{"formula": "CaBi2SO3", "sg": "Cm", "xc": "r²SCAN", "remark": "doubtful: the cell and its end members may not have kept one structure", "CaBi2O4–CaBi2S4 mixing energy (C2/m endmembers as reference) [meV atom⁻¹]": 53.68}